At the HSE06-D3(BJ)//r2SCAN+rVV10 level, the reaction Ga* + 3 F* + 2 HI(g) → GaFI2(g) + 2 HF(g) at the added Ga atom (originally bonded to 6 F) on GaF3(01-12) with one added GaF3 unit (2.01 nm² cell) (remark: r2SCAN+rVV10 missed its lab check on which materials etch) shows a net reaction energy per atom removed of 1.10 eV.
At the rev-vdW-DF2//r2SCAN+rVV10 level, the reaction Zr* + 4 F* + 2 CF3COOH(g) → ZrF2(CF3COO)2(g) + 2 HF(g) at the added Zr atom (originally bonded to 6 F) on β-ZrF4(100) + 1 ZrF4 unit (cell area 1.54 nm²) (remark: r2SCAN+rVV10 missed its lab check on which materials etch) shows a net reaction energy per atom removed of 1.90 eV.
At the r2SCAN+rVV10 level, the reaction Hf* + 4 F* + 3 CH3COOH(g) → Hf vacancy + HfF(CH3COO)3(g) + 3 HF(g) at a top Hf atom (originally bonded to 6 F; already out on the surface, 6.3 Å from its lattice site) on F-covered monoclinic HfO2(-111), 18.3 F atoms/nm² (restructured surface, 1.31 nm² supercell) (remark: this method missed its lab check on which materials etch; the last uptake includes an O atom's return to its site; the surface has many rebuilt forms, and lower ones may exist; the surface is metastable, as it has a lower form) shows a net reaction energy per atom removed of 2.68 eV.
At the rev-vdW-DF2//r2SCAN+rVV10 level, the reaction Al* + 3 F* + Htfac(g) → Al vacancy + AlF2(tfac)(g) + HF(g) (tfac = trifluoroacetylacetonate) at a top Al atom (originally bonded to 6 F) on 6-coordinate surface site on α-AlF3(01-12) (cell area 1.92 nm²) (remark: r2SCAN+rVV10 missed its lab check on which materials etch) shows a net reaction energy per atom removed of 3.93 eV.
According to r2SCAN+rVV10, the reaction Fe* + 3 F* + SiCl4(g) → Fe vacancy + FeF2Cl(g) + SiFCl3(g) at a top Fe atom (originally bonded to 5 F) on FeF3(01-12) slab at its fivefold-coordinated site (cell area 1.33 nm²) (remark: this method missed its lab check on which materials etch) has a net reaction energy per atom removed of 4.05 eV.
According to ωB97M-V//r2SCAN+rVV10, the reaction Co* + 2 Cl* + 2 Hdmae(g) → Co vacancy + Co(dmae)2(g) + 2 HCl(g) (dmae = 2-dimethylaminoethoxide) at a top Co atom (originally bonded to 5 Cl) on CoCl2(10-14) (cell area 1.49 nm²) (remark: r2SCAN+rVV10 missed its lab check on which materials etch) has a net reaction energy per atom removed of 3.16 eV.
According to r2SCAN+rVV10, the etch reaction PdCl2(s) + H2O(g) → PdCl(OH)(g) + HCl(g) of bulk PdCl2 crystal in Pnnm (remark: another spin state is close in energy) has a net reaction energy per atom removed of 3.79 eV.
At the RPBE//r2SCAN+rVV10 level, the etch reaction LaCl3(s) + CH3SH(g) → LaCl2(SCH3)(g) + HCl(g) of bulk LaCl3 crystal in P63/m (remark: only r2SCAN+rVV10 has a lab check's verdict) shows a net reaction energy per atom removed of 2.39 eV.
At the RPBE//r2SCAN+rVV10 level, the etch reaction CrF3(s) + 3 Hhfac(g) → Cr(hfac)3(g) + 3 HF(g) of bulk CrF3 in R-3c (remark: only r2SCAN+rVV10 has a lab check's verdict) shows a net reaction energy per atom removed of 0.22 eV.
According to HSE06-D3(BJ)//r2SCAN+rVV10, the reaction Cu* + 2 H(Me2amd)(g) → Cu vacancy holding 2 H + Cu(Me2amd)2(g) (Me2amd = N,N'-dimethylacetamidinate) at a top Cu atom (originally bonded to 3 O) on (111)-oriented CuO with a clean surface (cell area 1.39 nm²) (remark: r2SCAN+rVV10 missed its lab check on which materials etch; another spin state is close in energy; r2SCAN+rVV10 distorts this crystal's cell) has a net reaction energy per atom removed of 0.24 eV.
At the rev-vdW-DF2//r2SCAN+rVV10 level, the reaction Mg* + 2 Cl* + CNCH3(g) → Mg vacancy + MgCl2(CNCH3)(g) at a top Mg atom (originally bonded to 5 Cl) on MgCl2(10-14) (cell area 1.56 nm²) (remark: not checked against measurements) shows a net reaction energy per atom removed of 2.04 eV.
According to RPBE//r2SCAN+rVV10, the reaction Sn* + 4 F* + 3 Htfac(g) → Sn vacancy + SnF(tfac)3(g) + 3 HF(g) (tfac = trifluoroacetylacetonate) at a top Sn atom (originally bonded to 5 O and 1 F) on fluorinated rutile SnO2(110) slab with 9.3 surface F per nm² (cell area 1.29 nm²) (remark: r2SCAN+rVV10 missed its lab check on which materials etch; sensitive to the slab's thickness) has a net reaction energy per atom removed of 3.57 eV.
At the HSE06-D3(BJ)//r2SCAN+rVV10 level, the reaction Hf* + 4 F* + 2 iPrOH(g) → Hf vacancy + HfF2(OiPr)2(g) + 2 HF(g) at a top Hf atom (originally bonded to 6 F) on HfF4(100) (cell area 1.52 nm²) (remark: r2SCAN+rVV10 missed its lab check on which materials etch) shows a net reaction energy per atom removed of 3.85 eV.
At the rev-vdW-DF2//r2SCAN+rVV10 level, the etch reaction BaF2(s) + NH3(g) → BaF2(NH3)(g) of bulk BaF2 crystal in Fm-3m (remark: only r2SCAN+rVV10 has a lab check's verdict) shows a net reaction energy per atom removed of 3.03 eV.
At the HSE06-D3(BJ)//r2SCAN+rVV10 level, the reaction Mg* + 2 HCl(g) + NMe3(g) → Mg vacancy holding 2 H + MgCl2(NMe3)(g) at a top Mg atom (originally bonded to 5 O) on (100)-oriented MgO with a clean surface (cell area 1.41 nm²) (remark: not checked against measurements) shows a net reaction energy per atom removed of -0.11 eV.